Simulation summary

1. (100) face of silicon, 2×1 reconstructed and covered with one hydrogen per dimer atom, after 1.7 hydrogen atoms per square nanometer are swapped for chlorine, recoil ejection of SiCl from the surface, recoil group: whole SiCl, direction: outward normal, Si-Si bonds to surface: 3, depth of group's Si below highest atom: 1.95 Å, cell: 1.18 nm², temperature: 0 K: RPBE on r2SCAN geometries (remark: the same calculation in r2SCAN missed its lab check on differences between elements' cohesive energies) unrelaxed removal energy of neutral SiCl (all atoms fixed) 5.52 eV
2. O-modified TiN(100) (8.4 O nm⁻² added to the bare surface), recoil ejection of TiO from the surface, kick along the outward normal to the entire TiO group with the ligands it shares with neighbours, 5 Ti–N and 1 O–Ti surface bonds, Ti 1.80 Å beneath the top atom, cell area 0.71 nm², 0 K: r2SCAN (remark: not checked against measurements) unrelaxed removal energy of neutral TiO (all atoms fixed) 10.22 eV
3. reconstructed OH-terminated amorphous InGaZnO4 after substitution of OH by Cl at an areal density of 3.4 nm⁻², recoil ejection of Zn from the surface, kick along the outward normal to Zn, 3 Zn-O and 1 Zn-Cl bonds to the surface, 1.79 Å below the highest atom, 1.16 nm² cell at 0 K: HSE06 on r2SCAN geometries (remark: not checked against measurements; a learned potential made the glass) energy to remove a neutral Zn atom to infinity without relaxation 7.79 eV
4. hydroxylated monoclinic HfO2(001), with 7.6 bridging OH per nm², then modified (OH replaced by Cl: 1.9 per nm²), recoil ejection of HfCl from the surface, entire HfCl fragment knocked perpendicularly away from the surface, initially held by 5 Hf–O bonds with its Hf atom 2.25 Å lower than the highest atom, lateral cell area 1.06 nm², 0 K: RPBE on r2SCAN geometries (remark: not checked against measurements) unrelaxed removal energy of neutral HfCl (all atoms fixed) 18.13 eV
5. originally bare β-Si3N4(10-10) where 2 N were replaced by 3 O at 3.0 per nm², recoil ejection of Si from the surface, kick along the outward normal to Si, 1 Si-N and 3 Si-O bonds to the surface, 1.04 Å below the highest atom, 1.32 nm² cell at 0 K: PBEsol on r2SCAN geometries (remark: not checked against measurements) energy to remove a neutral Si atom to infinity without relaxation 18.44 eV
6. reconstructed OH-terminated amorphous Al2O3 after substitution of OH by Br at an areal density of 0.9 nm⁻², recoil ejection of Br from the surface, primary knock-on atom Br, 0.55 Å deeper than the outermost atom, 1 Br–Al bond to the slab, directed along the normal toward vacuum, 1.11 nm² cell, 0 K: r2SCAN (remark: not checked against measurements; a learned potential made the glass) energy to remove a neutral Br atom to infinity without relaxation 5.05 eV
7. HF/Ge(100) at a coverage of 6.3 HF per nm² (starting from the clean p(2×2) buckled-dimer surface), recoil ejection of GeF2 from the surface, recoil group: whole GeF2, direction: outward normal, Ge-Ge bonds to surface: 2, depth of group's Ge below highest atom: 3.38 Å, cell: 1.28 nm², temperature: 0 K: PBEsol on r2SCAN geometries (remark: the same calculation in r2SCAN missed its lab check on differences between elements' cohesive energies) unrelaxed removal energy of neutral GeF2 (all atoms fixed) 2.61 eV